{"formula": "Ag2RbPS4", "sg": "I-42m", "xc": "DFT-r2SCAN", "lowest zone-center optical phonon frequency (negative if imaginary) [cm⁻¹]": 23.18, "mean high-frequency relative permittivity": 5.312, "directionally averaged long-wavelength refractive index": 2.305, "n_e − n_o": -0.133}
{"formula": "WPtAg", "sg": "P4/nmm", "case": "+1.2% (001) biaxial strain", "xc": "PET-OMat-S (machine-learned potential)", "lowest zone-center optical phonon frequency (negative if imaginary) [cm⁻¹]": 30.81}
{"formula": "Ge4Sn2S4TeSe", "sg": "Cm", "case": "-1% (001) biaxial strain", "xc": "DFT-PBEsol", "lowest zone-center optical phonon frequency (negative if imaginary) [cm⁻¹]": 36.19}
{"formula": "Ti4Ta4CrMo", "sg": "P-1", "xc": "DFT-PBEsol", "lowest zone-center optical phonon frequency (negative if imaginary) [cm⁻¹]": 91.44}